Simulation summary

r²SCAN linear response predicts that Mn<sub>2</sub>NiAuSb<sub>2</sub> (P-4m2, tetragonal) (transition: Curie) has a Curie-Weiss temperature from linear response of 648 K and a spin-wave bandwidth (linear response) of 92 meV. PBE linear response predicts that CaMn<sub>2</sub>Ge<sub>2</sub> (I4/mmm, tetragonal) (transition: Néel) has a Curie-Weiss temperature from linear response of 843 K. PBE linear response gives Mn<sub>2</sub>C (Pnnm, orthorhombic) (transition: Curie) a Curie-Weiss temperature from linear response of 773 K. PBE linear response gives NbV<sub>2</sub>O<sub>6</sub> (P4<sub>2</sub>/mnm, tetragonal) (transition: Curie) a Curie-Weiss temperature from linear response of 595 K and a spin-wave bandwidth (linear response) of 340 meV. PBE linear response predicts that YFe2Co3 (P6/mmm) (transition: Curie) has a Curie-Weiss temperature from linear response of 1777 K, a spin-wave bandwidth (linear response) of 850 meV and a magnon stiffness (linear response) of 584 meV Å². r²SCAN linear response predicts that NiAs-type manganese monoselenide (transition: Néel) has a Curie-Weiss temperature from linear response of -766 K, a spin-wave bandwidth (linear response) of 71 meV and a magnon velocity v<sub>m</sub> calculated by the linear-response method of 32.6 km s⁻¹. As measured, MnSe (α, Fm-3m) has a Curie-Weiss temperature of -361 K (magnetic susceptibility). r²SCAN linear response gives LiFeCl<sub>3</sub> (Amm2, orthorhombic) (transition: Curie) a Curie-Weiss temperature from linear response of -52 K, a spin-wave bandwidth (linear response) of 21 meV and a magnon stiffness (linear response) of 45 meV Å². r²SCAN linear response predicts that lithium iron dioxide (LiFeO<sub>2</sub>) (I-42d, tetragonal) (transition: Néel) has a Curie-Weiss temperature from linear response of -1358 K, a spin-wave bandwidth (linear response) of 162 meV and a magnon velocity v<sub>m</sub> calculated by the linear-response method of 54.3 km s⁻¹.